Computed values

r2SCAN+rVV10 gives polar orthorhombic (Pca21) ZrO2 with La on 6.25% of the cation sites and Nb on 6.25% of the cation sites (clamped to the polar phase's (001) plane at -2% biaxial strain, in its own lowest orientation, one quasi-random Zr28La2Nb2O64 cell) a mean qB(La) of 2.15 e, a mean qB(Zr) of 2.69 e, a mean qB(Nb) of 2.87 e and a mean qB(O) of -1.33 e. r2SCAN+rVV10 predicts that antipolar orthorhombic Pbca Hf0.5Zr0.5O2 with a lanthanum cation fraction of 12.5% and a compensating oxygen-vacancy concentration of 3.12% of O sites (epitaxially strained to the (111) plane of the polar phase at +2% biaxial strain, in its own lowest-energy orientation, single Hf14Zr14La4O62 SQS) has a mean qB(La) of 2.16 e, a mean qB(Hf) of 2.72 e, a mean qB(Zr) of 2.67 e and a mean qB(O) of -1.36 e. r2SCAN+rVV10 gives the nonpolar orthorhombic Pbcn polymorph of HfO2 in which La occupies 6.25% of the metal positions and H occupies 3.12% of the anion positions (zero pressure, one Hf30La2O62H2 SQS) a mean qB(La) of 2.15 e, a mean qB(Hf) of 2.73 e, a mean qB(O) of -1.37 e and a mean qB(H) of -0.64 e. r2SCAN+rVV10 predicts that P21/c HfO2 with 3.12% of the cations replaced by La and 3.12% by V (zero pressure, one Hf30LaVO64 SQS) has a mean qB(La) of 2.13 e, a mean qB(Hf) of 2.72 e, a mean qB(V) of 2.34 e and a mean qB(O) of -1.35 e.